DFT results

According to transition-state theory on optB88-vdW//r2SCAN+rVV10, hydridodimethylaluminium adsorbed on amorphous Si3N4 with 4.3 NH2 and 4.3 NH per nm² (1.16 nm² cell) (remark: not checked against measurements; one patch of a glass that a learned potential made; the slab has a lower form) has a Arrhenius activation energy of molecular desorption (250 °C) of 1.72 eV, a log10 of the rate constant of molecular desorption in s⁻¹ (150 °C) of -1.6, a log10 of the rate constant of molecular desorption in s⁻¹ (250 °C) of 2.3, a log10 of the rate constant of molecular desorption in s⁻¹ (350 °C) of 4.9 and a log10 of the rate constant of molecular desorption in s⁻¹ (450 °C) of 6.8.

At the transition-state theory on HSE06-D3(BJ)//r2SCAN+rVV10 level, Mo(CO)6 adsorbed on dehydrated surface of amorphous SiO<sub>2</sub> bearing strained, exposed Si centers and 1.4 free OH groups per square nanometer (1.45 nm² of surface per supercell) (remark: not checked against measurements; one patch of a glass that a learned potential made; the slab has a lower form) shows a Arrhenius activation energy of molecular desorption (250 °C) of 0.66 eV, a log10 of the rate constant of molecular desorption in s⁻¹ (150 °C) of 9.2, a log10 of the rate constant of molecular desorption in s⁻¹ (250 °C) of 10.8, a log10 of the rate constant of molecular desorption in s⁻¹ (350 °C) of 11.8 and a log10 of the rate constant of molecular desorption in s⁻¹ (450 °C) of 12.5.

At the transition-state theory on ωB97M-V//r2SCAN+rVV10 level, isopropoxodimethylaluminium adsorbed on a full inhibitor layer of bis(dimethylamino)dimethylsilane (bound by SiMe2(NMe2)2 + H* → SiC4H12N* + C2H7N; 1.8 per nm²), less one molecule per cell, on amorphous Al2O3 with 7.2 OH per nm² (1.11 nm² cell) (remark: not checked against measurements; one patch of a glass that a learned potential made; the slab has a lower form; with estimated vibrations) shows a Arrhenius activation energy of molecular desorption (250 °C) of 2.41 eV, a log10 of the rate constant of molecular desorption in s⁻¹ (150 °C) of -8.1, a log10 of the rate constant of molecular desorption in s⁻¹ (250 °C) of -2.6 and a log10 of the rate constant of molecular desorption in s⁻¹ (350 °C) of 1.1.

At the transition-state theory on optB88-vdW//r2SCAN+rVV10 level, ethanethiol adsorbed on clean Mo(110) (1.12 nm² of surface per supercell) (remark: not checked against measurements) shows a Arrhenius activation energy of molecular desorption (250 °C) of 1.60 eV, a log10 of the rate constant of molecular desorption in s⁻¹ (150 °C) of -1.7, a log10 of the rate constant of molecular desorption in s⁻¹ (250 °C) of 1.9, a log10 of the rate constant of molecular desorption in s⁻¹ (350 °C) of 4.4 and a log10 of the rate constant of molecular desorption in s⁻¹ (450 °C) of 6.1.

According to transition-state theory on optB88-vdW//r2SCAN+rVV10, (cyclopentadienyl)tris(dimethylamido)hafnium adsorbed on a full inhibitor layer of isopropanol (bound by iPrOH + OH* → C3H7O* + H2O; 5.0 per nm²) on a-HfO<sub>2</sub> with an OH site density of 6.7 sites/nm² (1.19 nm² of surface per supercell) (remark: not checked against measurements; one patch of a glass that a learned potential made; with estimated vibrations) has a Arrhenius activation energy of molecular desorption (250 °C) of 0.92 eV, a log10 of the rate constant of molecular desorption in s⁻¹ (150 °C) of 8.1, a log10 of the rate constant of molecular desorption in s⁻¹ (250 °C) of 10.2 and a log10 of the rate constant of molecular desorption in s⁻¹ (350 °C) of 11.6.

According to transition-state theory on rev-vdW-DF2//r2SCAN+rVV10, HfCl4 adsorbed on a full inhibitor layer of 1,2-ethanedithiol (bound by ethanedithiol → C2H4* + 2 S* + H2; 2.0 per nm²), less one molecule per cell, on clean W(110) (1.48 nm² of surface per supercell) (remark: not checked against measurements; with estimated vibrations) has a Arrhenius activation energy of molecular desorption (250 °C) of 1.89 eV, a log10 of the rate constant of molecular desorption in s⁻¹ (150 °C) of -4.2, a log10 of the rate constant of molecular desorption in s⁻¹ (250 °C) of 0.1 and a log10 of the rate constant of molecular desorption in s⁻¹ (350 °C) of 3.0.

At the transition-state theory on r2SCAN+rVV10 level, H2 adsorbed on a full inhibitor layer of butanal (bound by butanal → C4H7O* + ½ H2; 3.8 per nm²) on clean Ru(0001) (1.57 nm² of surface per supercell) (remark: this method missed its lab check on layers' densities and losses; includes a rearrangement of the surface; the adsorbed molecule has a nearly broken bond) shows a Arrhenius activation energy of molecular desorption (250 °C) of 0.30 eV, a log10 of the prefactor of molecular desorption in s⁻¹ (250 °C) of 15.4, a log10 of the rate constant of molecular desorption in s⁻¹ (150 °C) of 11.8, a log10 of the rate constant of molecular desorption in s⁻¹ (250 °C) of 12.5 and a log10 of the rate constant of molecular desorption in s⁻¹ (350 °C) of 12.9.

At the transition-state theory on optB88-vdW//r2SCAN+rVV10 level, TiCl4 adsorbed on a full inhibitor layer of bis(dimethylamino)dimethylsilane (bound by SiMe2(NMe2)2 → SiC4H12N* + C2H6N*; 1.1 per nm²) on bare TiN(100) slab (1.78 nm² of surface per supercell) (remark: not checked against measurements; with estimated vibrations) shows a Arrhenius activation energy of molecular desorption (250 °C) of 2.63 eV, a log10 of the rate constant of molecular desorption in s⁻¹ (150 °C) of -13.2, a log10 of the rate constant of molecular desorption in s⁻¹ (250 °C) of -7.2 and a log10 of the rate constant of molecular desorption in s⁻¹ (350 °C) of -3.1.